Q: What does r2SCAN give for an O atom (bonded to 2 In and 1 Zn; 2.90 Å from the defect) at interstitial H (charge -1; as H on metal; nearest metals In at 1.7 Å, Zn at 1.8 Å, In at 2.1 Å, In at 3.3 Å and In at 3.4 Å) in amorphous In-Zn-O with In:Zn = 2:1 (remark: such values missed their lab check; a learned potential made the glass; usually not the lowest form at this charge)?
A: The ¹⁷O quadrupole coupling C_Q (eQV_zz/h) is 4.84 MHz and the η_Q is 0.49.